Computed values

BPt4 in R-3m
functional: GGA-PBEsol
average DOS within approximately ±0.2 eV of the Fermi level: 0.647 states/eV per atom

MoFe3B4 in Pm
functional: GGA-PBEsol
average DOS within approximately ±0.4 eV of the Fermi level: 0.694 states/eV per atom
spin polarisation near the Fermi level: -46.03 %
largest local magnetic moment (spin contribution): 1.654 Bohr magnetons

Cd3Pb2Se6Sn in P3m1
functional: GGA-PBEsol
R(589 nm): 53.44 %
n at 589 nm: 4.890
k at 589 nm: 2.705
n at 193 nm: 1.233
k at 193 nm: 1.552

PtO2 in Pa-3
functional: MVS
mh* (harmonic average over directions): 2.532 m_0
50th-percentile optical transition energy: 4.762 eV

Fe3RuTi4 in I4/mmm, at 4 GPa
functional: r²SCAN
computed Eg: 0.0 eV

tetragonal dichromium boride, +2% biaxial strain in the (001) plane, other dimensions held
functional: DFT-LDA
average DOS within approximately ±0.2 eV of the Fermi level: 0.978 states/eV per atom

BaNbO6PbSc in R3
functional: HSE
remark: doubtful
average volume per atom: 14 Å^3/atom

FeGaMn2N in P4/mmm
functional: rMS-RPBEl
formation energy: -0.2 eV atom⁻¹

CrKLiO4 in I-4, +2% biaxial strain in the (001) plane
functional: r²SCAN
remark: doubtful
mh* (harmonic average over directions): 6.670 m_0

Pt14TiV in Imm2
functional: r²SCAN
formation energy: -0.3 eV atom⁻¹

Rb2TeCl4Br2 in I4/mmm, -1.6% uniaxial strain along [110]
functional: GLLB-SC
electron effective mass: 0.68 m_0

HfSi8Ti2Zr in Pm, +0.8% biaxial strain in the (100) plane
functional: GGA-PBEsol
average DOS within approximately ±0.4 eV of the Fermi level: 0.286 states/eV per atom
strain-induced change in total energy: 1.450 meV atom⁻¹
⟨σ∥⟩ (tension positive): 2.058 GPa